First-principles data

* orthorhombic K<sub>2</sub>Cu<sub>5</sub>Te<sub>5</sub> [Cmcm, orthorhombic]: HSE06 hybrid DFT computed band gap with spin-orbit coupling 0.00 eV
* BiGaCrO5 [C2/c]: r²SCAN+U computed band gap with spin-orbit coupling 0.00 eV
* Sr2Mg3Au4Al [P-4m2]: r2SCAN meta-GGA computed band gap with spin-orbit coupling 0.00 eV
* Y4BiSb3 [Pm-3m]: HSE06 hybrid DFT computed band gap with spin-orbit coupling 0.00 eV